We ran HSE06 on a Si dangling bond (backed by two Si and one O) with added CH3 near the interface of SiO2 on Si0.75Ge0.25(001) strained to Si (0.8 Å into the Si0.75Ge0.25 from interface 2) (remark: one site in one model; the site was built around H, so may be tight; a lower structure may be missing; its depth differs with its charge; not checked against measurements) and found that its BE relative to a free CH3 radical (positive = bound), charge state 0 initial and final is 1.75 eV, its binding energy (positive if bound) relative to a free CH3 radical, Fermi level at the VBM of Si0.75Ge0.25 is 1.44 eV, its binding energy of CH3 relative to the free radical (positive = bound), Fermi energy at the Si0.75Ge0.25 gap centre is 1.75 eV and its binding energy (positive if bound) relative to a free CH3 radical, Fermi level at the CBM of Si0.75Ge0.25 is 1.75 eV. We ran HISS on a Si dangling bond (backed by three Si, a model of the Pb1 centre) with added CH3 near the interface of Si4O5N2 on Si(001) (1.1 Å into the Si from interface 2) (remark: one site in one model; the site was built around H, so may be tight; a lower structure may be missing; its depth differs with its charge; not checked against measurements) and found that its BE relative to a free CH3 radical (positive = bound), charge state 0 initial and final is 1.70 eV, its CH3 dissociation energy to the free CH3 radical, Fermi level at the valence-band edge of silicon is 1.48 eV, its energy released on binding a free CH3 radical, Fermi level at the middle of the Si band gap is 1.70 eV and its binding energy relative to an isolated CH3 radical (positive if bound), EF at the Si conduction-band minimum is 1.70 eV.